DFT results

According to rev-vdW-DF2, monoclinic ordered Hf₀.₅Zr₀.₅S₁.₂₅Te₀.₇₅ in Pm has a DOS within ~0.4 eV of E_F of 0.178 states/eV per atom. At the DFT-PBEsol level, the (100) tetragonal CeCuOS surface in P4/nmm (thickness t = 7.7 Å) shows a magnetization M of 0.25 Bohr magnetons per atom. At the DFT-r2SCAN level, the (11-20) rhombohedral HgGaSbTe surface in R3m (thickness t = 4.4 Å) shows an E_surf of 0.25 J m-2. At the DFT-r2SCAN level, a neutral tungsten vacancy defect (site 1 of 4) in tetragonal ordered TaW₄.₅Mo₀.₅ in I4/mmm (cell size N_atoms = 24) shows a DOS within ~0.4 eV of E_F of 0.504 states/eV per atom. According to rVV10, copper-site silver in orthorhombic LaCu₂Sb₂Se₂O₄ in Fmmm (1-in-6 replacement) (remark: doubtful: it relaxed to a cell whose proportions differ from the given one's by over 8%) has a substitution energy of 0.40 eV. At the DFT-HSE06 level, chalcopyrite ZnSnP2 in I-42d shows a calculated largest eigenvalue gap in the neighborhood of the Fermi level of 1.687 eV and a calculated gap between the highest occupied and lowest unoccupied levels of 1.687 eV. In the lab, it shows a band gap of 1.62 eV. At the DFT-PBEsol level, nickel-site zinc (site 3 of 4) in tetragonal MoNi₉Al₂ in P4/mmm (1-in-36 replacement) (remark: doubtful: the average over energy may be far from the value at the Fermi level itself, and can even change the other way) shows a DOS within ~0.4 eV of E_F of 0.643 states/eV per atom. According to DFT-PBEsol, the (110) tetragonal V₂Ir₃Al surface in P4/mmm (thickness t = 5.9 Å) has a vacuum work function of 4.93 eV. According to DFT-PBEsol, a (110) film of Sc2ZnGa (about 9 Å thick) has a DOS within ~0.2 eV of E_F of 0.914 states/eV per atom. According to DFT-HSE06, Mg substituting for Ag in BaScAgS2Se in Cmcm (1 in 6) has a calculated largest eigenvalue gap in the neighborhood of the Fermi level of 1.990 eV and a calculated gap between the highest occupied and lowest unoccupied levels of 0.000 eV. At the DFT-r2SCAN level, cobalt-site zinc in orthorhombic Y₅Co₂Pt in Fmmm (1-in-8 replacement) shows a DOS within ~0.4 eV of E_F of 0.912 states/eV per atom. At the BLYP level, monoclinic Cd₂SnZn₂Te₅ in Cm shows a calculated largest eigenvalue gap in the neighborhood of the Fermi level of 0.873 eV and a calculated gap between the highest occupied and lowest unoccupied levels of 0.873 eV. At the HSE12 level, the (010) surface of Ca2CrNbO6 in P21/c (8.2 Å film) (remark: not the ground state) shows a calculated energy band gap of 3.62 eV. According to DFT-r2SCAN, tetragonal NbVNi₁₂In₂ in I4/mmm has a V/N of 12.0 Å^3/atom. At the TM level, the (010) monoclinic AgTeI surface in C2/m (thickness t = 10.5 Å) (remark: doubtful: it includes the strain energy of another functional's geometry) shows an E_surf of 0.40 J m-2. At the DFT-PBEsol level, rhombohedral Ti₃CuAg₂S₈ in R-3m shows a V/N of 18.6 Å^3/atom. According to DFT-HSE06, the (101) tetragonal Hf₅Te₄ surface in I4/m (thickness t = 14.1 Å) has a calculated energy band gap of 0.00 eV. According to DFT-r2SCAN, Si8C7Ge in Pmm2 has a DOS within ~0.4 eV of E_F of 0.063 states/eV per atom. At the DFT-PBEsol level, the (11-20) surface of SrMgAu2Ge2 in P-3m1 (11.1 Å film) shows a calculated energy band gap of 0.00 eV. At the BLYP level, cubic LaNiBi in F-43m shows a compression modulus of 60 GPa. At the DFT-r2SCAN level, a neutral Al interstitial in YSc2AlC in P4/mmm (30-atom cell) shows a DOS within ~0.4 eV of E_F of 0.342 states/eV per atom. At the DFT-r2SCAN level, a neutral gallium vacancy defect (4-fold site) in tetragonal Sr₂MgAg₄Ga₃ in P-4m2 (cell size N_atoms = 30) shows a DOS within ~0.4 eV of E_F of 0.476 states/eV per atom. At the PET-OMAD-S (machine-learned potential) level, Pd3AuSn6 in R-3m shows a shear modulus (VRH average) of 23.26 GPa, a modulus of elasticity (Hill average) of 64.21 GPa, an elastic tensor component C11 of 112.6 GPa, an elastic tensor component C12 of 77.07 GPa, an elastic tensor component C13 of 72.79 GPa and an elastic tensor component C33 of 137.4 GPa. According to SCAN+rVV10, scandium-site lutetium in hexagonal Mg₂Sc₃Pd₃ in P6₃/mcm (1-in-12 replacement) (remark: doubtful: it includes the strain energy of another functional's geometry) has a substitution energy of -0.04 eV. At the TM level, hafnium-site titanium in cubic HfMoFe₄ in F-43m (1-in-4 replacement) shows a DOS within ~0.4 eV of E_F of 1.263 states/eV per atom, a near-E_F spin polarization of 11.01 %, a total spin moment per cell of 29.24 μB and a largest single-site spin moment (m_max) of 1.959 μB. According to DFT-PBEsol, tetragonal Nb₃Ru₄Al in P4/mmm has a lowest optical phonon frequency at Γ (imaginary shown as negative) of 65.81 cm⁻¹. According to DFT-r2SCAN, a neutral scandium antisite on the rhodium site in tetragonal ScRh₂Si in I4/mmm (32-atom supercell, elemental reference states) has a formation enthalpy of 1.78 eV. At the r2SCAN+SOC level, the (101) MoSi2-type Au₂Al surface in I4/mmm (thickness t = 9.3 Å) shows a vacuum work function of 4.62 eV. At the DFT-r2SCAN level, a 2D sheet of Ge₂PtSe₂Te₂ shows an ionisation energy of 5.72 eV. At the r2SCAN+D4 level, the (110) tetragonal B₄CO₄ surface in I-4 (thickness t = 8.1 Å) shows an EA of 2.51 eV. According to DFT-HSE06, the (11-20) rhombohedral ordered HfAs₀.₅P₀.₅ surface in R3m (thickness t = 9.1 Å) has a vacuum work function of 4.01 eV. At the DFT-r2SCAN level, the (100) tetragonal ordered Rb₀.₈K₀.₂F surface in I4/mmm (thickness t = 7.9 Å) shows a calculated energy band gap of 5.26 eV.